Simulation summary

| Crystal | Case | Functional | Remark | Arrhenius activation energy at 250 °C, relative to the adsorbed state [eV] | log10(ν / s⁻¹) of the reaction out of the adsorbed state at 250 °C | log10 of the surface reaction rate constant relative to the adsorbed state, k in s⁻¹, T = 250 °C | log10 of the back-reaction rate constant in s⁻¹ at 250 °C | Activation energy from the local Arrhenius slope for gaseous product desorption at 250 °C [eV] | log10 of the pre-exponential factor for product desorption in s⁻¹ at 250 °C |
|---|---|---|---|---|---|---|---|---|---|
| bare Cu(111) | reaction C4H9S* + H2O → Et2S + OH* at a full inhibitor layer of diethyl sulfide (bound by Et2S → C4H9S* + ½ H2; 2.7 per nm²), 1.48 nm² cell, gas at 10 Pa | transition-state theory on r2SCAN+rVV10 | this method missed its lab check on layers' densities and losses | 0.49 | 11.7 | 7.0 | 2.9 | 0.91 | 17.6 |